CuInP2S6-type monolayer of AgBiP2Se6 in its polar form, the polar form is taken with its dipole pointing up, doped by two symmetric gates, carriers at 300 K, atoms held fixed by GGA-PBEsol (remark: not checked against measurements; rough if the carriers fill a light pocket) -> μ − E$_{VBM}$ at an areal hole density of 10×10¹³ cm⁻² -28 meV, μ − E$_{VBM}$ at an areal hole density of 3×10¹³ cm⁻² 19 meV, μ − E$_{VBM}$ at an areal hole density of 1×10¹³ cm⁻² 52 meV, electron chemical potential referenced to the conduction band minimum (CBM) at n$_{2D}$ = 1×10¹³ cm⁻² 97 meV, electron chemical potential referenced to the conduction band minimum (CBM) at n$_{2D}$ = 3×10¹³ cm⁻² 159 meV